Computed values

formula	space group	system	method	remark	result
sapphire (Al2O3)	-	calcium incorporated on the aluminum sublattice neighboring the copper interstitial (Ca(Al)–Cu(i)), in its lowest form at each charge	r²SCAN	not checked against measurements	relaxation volume in charge state 0 22.4 Å^3; rate of change of formation energy with (001) in-plane biaxial tensile strain at charge 0 -614 meV/%; ∂E_form/∂ε for [100] uniaxial loading with free lateral relaxation, tensile strain positive, charge 0 -217 meV/%
GaSb-I	-	antimony vacancy neighboring the hydrogen interstitial (V(Sb)–H(i)), charge 0, atom: Sb with 4 Ga at 2.61 to 2.69 Å, 4.4 Å from the defect	HSE06 ΔSCF on r2SCAN geometries	such values missed their lab check, which had only other elements; one k-point can split like atoms by about 0.3 eV	Sb 3d XPS chemical shift relative to the defect-free host 0.14 eV
EtCp adsorbed on Al-terminated Ni2Al3(10-11)	-	-	r2SCAN+rVV10//rev-vdW-DF2	the same calculation in rev-vdW-DF2 missed its lab check	formation energy referenced to gas-phase CH4 and H2 6.17 eV
β-Ga2O3	C2/m	calcium incorporated on the gallium sublattice neighboring a gallium vacancy (Ca(Ga)–V(Ga)), on the Ga site with 4 O neighbours at a mean 1.84 Å and the Ga site with 6 O neighbours at a mean 2.00 Å, net spin 1 μB at charge +1 and 2 μB at charge 0	HISS	the same atoms are lower as another defect; the spin is unsure; may be a broken-symmetry spin state; the carrier's state changes on the way, so the curve is extrapolated; such barriers missed their lab check, and real ones can be far lower	Marcus barrier for electron capture in charge state +1 0.83 eV
amorphous gallium zinc oxide with an atomic Ga:Zn ratio of 1:5	-	O atom (bonded to 1 Ga and 3 Zn; 3.65 Å from the defect) at an O vacancy holding one H (charge +1; as H on metal; the missing O was bonded to 1 Ga and 2 Zn; nearest metals Ga at 1.7 Å, Zn at 1.9 Å, Zn at 2.1 Å, Ga at 3.2 Å and Zn at 3.2 Å)	HSE06 on r2SCAN geometries	such values missed their lab check; a learned potential made the glass	C_Q(¹⁷O) 2.93 MHz
EtSH adsorbed on bare tetragonal SrTiO3(001), TiO2-ended	-	coverage 0.83 per nm², intact	RPBE-D3//r2SCAN+rVV10	not checked against measurements; the real surface's reconstruction is left out	adsorbate binding energy Eb (more negative = stronger binding) -0.96 eV
monoclinic P21/c HfO2 co-doped with Y (6.25%) and V (6.25%) on the cation sublattice	-	stress-free, one quasi-random Hf28Y2V2O64 cell	r2SCAN+rVV10	not checked against measurements	energy difference from the polar Pca2_1 phase, E − E(Pca2_1) -35.7 meV per formula unit
amorphous SiO2 surface with 4.1 OH groups per nm²	-	band of the bend of OH bonded to Si (the highest in wavenumber of 3 such; one mode per cell) at the reacting site before the step O-H* + Hf(NEtMe)4 → O-Hf(NEtMe)3* + HNEtMe, 1.5 nm² cell	PBEsol	not checked against measurements; one small patch, and a learned potential made the glass; rough, from few k-points	in-plane IR intensity per cell (x + y) 200 km/mol
reaction Co(cyclo[C(CHCH3)CHCHCHCH])(EtCp)* → Co(EtCp)* + cyclo[C(CHCH3)CHCHCHCH]* on Si-terminated CoSi2(111) precovered with 16.1 Si per nm²	-	1.49 nm² cell	optB88-vdW//rev-vdW-DF2	this method puts whole depositions too far uphill	reaction energy for separately adsorbed reactants and products -1.27 eV
amorphous indium zinc oxide with an atomic In:Zn ratio of 1:2	-	O atom (bonded to 1 In and 3 Zn at 1.95 to 2.12 Å), defect-free, quenched sample 3	r2SCAN with semicore states	such values missed their lab check; a learned potential made the glass	C_Q(¹⁷O) -2.16 MHz
the gas-phase ion-pair formation e⁻ + Hf(NMe2)(OH) → Hf(OH)⁻ + NMe2⁺ (rearranged) + e⁻	-	-	CCSD(T)//ωB97X-D3(BJ)	not checked against measurements	thermochemical threshold at 0 K 9.76 eV
product complex of the gas-phase silylation Mo(CH2CHCH2)Cp(CO)2 + Si2Cl6 → Mo(SiCl3)Cp(CO)2 + SiCl3CH2CHCH2	-	singlet	PBE0-D3(BJ)//ωB97X-D3(BJ)	not checked against measurements	enthalpy relative to the separated reactants at 298 K -96.6 kJ/mol
amorphous In-Ga-Zn oxide (In:Ga:Zn = 2:3:1)	-	O atom (of a hydroxyl; neighbours Ga at 1.90 Å (which has 5 O), In at 2.09 Å (6 O); H at 0.983 Å; 0.98 Å from the defect) at interstitial H (charge +1; as a hydroxyl; nearest metals Ga at 2.5 Å, Ga at 2.6 Å, Ga at 2.6 Å, Zn at 2.7 Å and In at 2.8 Å), 1 eV broadening, energy scale calibrated to ZnO's measured peak	LAK with a full core hole on r2SCAN geometries	such values missed their lab check; a learned potential made the glass	O K-edge absorption onset at a cross section of 0.25 Mb 533.75 eV; O K-edge XAS centroid (528–548 eV) 539.97 eV; photon energy of the 1st of 2 absorption maxima at the oxygen K edge 535.2 eV; energy of the 2nd of 2 maxima in the oxygen K-edge X-ray absorption spectrum 538.4 eV
Si2Cl6* → SiCl2SiCl3* + Cl* on Si-terminated C54-TiSi2(111) with 8.8 Br/nm² preadsorbed	-	1.36 nm² cell	RPBE//rev-vdW-DF2	the surface itself rearranges; the layer rearranges into a lower form than its reference; the layer has a lower arrangement that the search missed; the barrier may be too high, as the path starts above the reactants' lowest state; counts from the reactant's rearranged layer; the top may be too high, as its layer is in a higher form than the reactant's; the search may have missed a lower arrangement of the layer; may include a further rebuilding of the surface; the layer is metastable; the barrier may be too low, as DFT didn't follow the whole path; the reactant is unbound in this method, so this means little	activation energy (Ea) relative to the adsorbed reactant state 3.84 eV
hydroxylated hexagonal-phase La2O3 (0001) (OH coverage = 10.0 nm⁻²)	-	reaction O-H* + O-Zr(C5H5)(NMe2)2* → (O)2Zr(C5H5)(NMe2)* + HNMe2 (later ligand exchange; following O-H* + ZrCp(NMe2)3 → O-Zr(C5H5)(NMe2)2* + HNMe2; the grafted Zr is bonded to one O and one OH of the surface), 1.20 nm² cell	r2SCAN+rVV10	this method missed its lab check on barriers; may be largely strain; other bonds change too	reaction barrier referenced to the starting point of the path 0.21 eV; backward barrier from the adsorbed products 0.41 eV
InGaZnO4	P2/m	N on O's site next to Zn on Ga's site, with its cations ordered, on the O site with 2 Ga + 2 Zn neighbours at a mean 1.99 Å, net spin 2 μB at charge +2 and 1 μB at charge +1, in a metastable form at charge +2	HSE06	one charge is never the lowest (negative U); such energies were too low in their lab check	vertical optical emission energy, conduction band to defect, charge +2 before capture 0.47 eV; vertical absorption energy for exciting a valence band electron to the defect at charge +2 2.55 eV